DFT results

DD-RSH-CAM predicts that a Ti(i) center in cubic Al3InAs4 (P-43m, cubic) (ordered alloy) (remark: a lower state may be missing; this method missed its lab check) has a highest stable charge of 2 e and a lowest stable charge of 0.00 e.
PBEsol (partly with r2SCAN force constants) + T-matrix gives a Mo(Al) center in alpha-Al2O3 (R-3c, rhombohedral) (neutral defect with 3 unpaired electrons) (remark: not checked against measurements; leaves out scattering by the defect's spin or reorientation) a lowest resonant phonon-scattering frequency (sharp or broad, from the scattering phase shifts) of 5.4 THz.